G0W0@ωB97X-D3(BJ)//ωB97X-D3(BJ) run on gaseous Rh(C5Me5), name: (pentamethylcyclopentadienyl)rhodium (remark: not checked against measurements) finished: binding energy of occupied level 7 (counted from the highest, with levels of like energy grouped) = 9.4 eV, binding energy of occupied level 8 (counted from the highest, with levels of like energy grouped) = 11.2 eV, binding energy of occupied level 9 (counted from the highest, with levels of like energy grouped) = 11.4 eV, binding energy of occupied level 10 (counted from the highest, with levels of like energy grouped) = 11.6 eV, binding energy of occupied level 11 (counted from the highest, with levels of like energy grouped) = 12.4 eV, binding energy of occupied level 12 (counted from the highest, with levels of like energy grouped) = 13.1 eV
r2SCAN molecular dynamics run on MgO (Fm-3m), primary knock-on magnesium atom, PKA bonded to 6 O, 184-atom supercell, 0 K, recoil along [-1 -0.88 -0.23], 42° from the direction to a bonded neighbor, impact parameter 0.6 Å relative to the Mg atom 2.9 Å ahead finished: farthest excursion of the struck atom (after a recoil of 35.7 eV) = 2.41 Å, farthest excursion of the struck atom (after a recoil of 42.8 eV) = 2.55 Å, farthest excursion of the struck atom (after a recoil of 51.4 eV) = 2.89 Å, farthest excursion of the struck atom (after a recoil of 61.6 eV) = 3.13 Å, farthest excursion of the struck atom (after a recoil of 67.5 eV) = 3.24 Å, farthest excursion of the struck atom (after a recoil of 74 eV) = 3.38 Å
DFT (LDA) run on (Mg, Ge)-codoped GaN in the rocksalt structure (8.33% and 8.33% of cation sites, respectively), fully relaxed, single Ga40Mg4Ge4N48 SQS (remark: the same calculation in HSE06 missed its lab check) finished: computed band gap (counting any defect levels) = 0.79 eV
r2SCAN+rVV10 run on hydroxylated (101) face of α-cristobalite SiO2 with 4.9 OH nm⁻² present as single silanols, band of the antisymmetric Mo-Cl stretch of Cl bonded to Mo (one mode per cell) at the reacting site before the step O-MoCl4* + H2S → O-MoCl3(SH)* + HCl (earlier: MoCl5 binds at O-H and loses Cl as HCl), simulation cell of 1.6 nm² finished: mean length of the stretching bonds = 2.246 Å, Cartesian force constant between the bond's two atoms (along the bond) = 14.7 eV/Å²